Computed values

[hybrid DFT (HSE06)] Ga2BiSb (P-4m2) (remark: doubtful: it includes the strain energy of another functional's geometry): E_mix (ref. GaSb and GaBi, both F-43m) = 7.243 meV atom⁻¹